We ran MACE-MPA-0 (machine-learned potential) on CaPbC2O6 (space group R-3, no. 148) and found that its ΔEf is -2.0 eV atom⁻¹.
When NaCuNiSe2 (space group Cm, no. 8) is calculated with SOGGA11 (remark: doubtful: it includes the strain energy of another functional's geometry), the ΔEf is -0.4 eV atom⁻¹.